First-principles data

LAK on r²SCAN geometries predicts that an O atom (bonded to 4 In at 2.20 to 2.23 Å) in reduced-density amorphous InGaZnO4 (ρ = 5.53 g cm⁻³) (pristine, quenched model 5) (remark: such values missed their lab check; a learned potential made the glass) has a C_Q (e²qQ/h) of ¹⁷O of -1.67 MHz.